Computed values

Within RPBE on rescaled r2SCAN geometries, one Br atom captured by the Rh monovacancy in Al1 Rh1 in Pm-3m (Br coordinated by 8 Al and 6 Rh, vacancy formation energy included, Br referenced to Br2 gas and removed Rh to elemental Rh) (remark: not checked against measurements) is found to have a dissolution energy neglecting zero-point vibrations of 5.78 eV and a heat of solution with the ZPE correction calculated in r2SCAN of 5.79 eV. One Cl atom captured by the C monovacancy in C1 Hf1 in Fm-3m (Cl coordinated by 6 Hf, vacancy formation energy included, Cl referenced to Cl2 gas and removed C to elemental C) was studied in PBEsol on rescaled r2SCAN geometries (remark: not checked against measurements), where its dissolution energy neglecting zero-point vibrations equals 0.31 eV and its heat of solution with the ZPE correction calculated in r2SCAN equals 0.36 eV. Within optB86b-vdW on r2SCAN geometries, Cr at the Nb position in C1 Nb1 in Fm-3m (chemical-potential range limited by precipitation of the pure elements or by vacancies forming spontaneously, without other compounds as competing phases) (remark: not checked against measurements) is found to have a dissolution energy of Cr from bulk Cr (Nb-rich) of 0.75 eV and a dissolution energy of Cr from bulk Cr (C-rich) of 0.63 eV. Au on Zr's site in ZrB2 in P6/mmm was studied in r²SCAN (remark: not checked against measurements; may not be converged with the cell's size), where its dissolution energy of Au with elemental bulk Au and Zr as reference states equals 6.74 eV.